First-principles data

formula, symmetry, system, method, result
monoclinic ordered CuGa0.5Al0.5O2, No. 7, -, PBEsol, average volume per atom 11.3 Å3/atom
tetragonal Ba3Sn2TiO9, No. 123, (100) in-plane biaxial strain of -0.8%, r2SCAN, lattice parameter c 12.15 Å; D_calc 6.873 g/cm³; mean NN distance 2.182 Å; minimum first-shell distance around Sn 2.031 Å; d_max from Sn to its first coordination shell 2.077 Å; perpendicular strain ε_⊥ along the (100) normal 0.537 %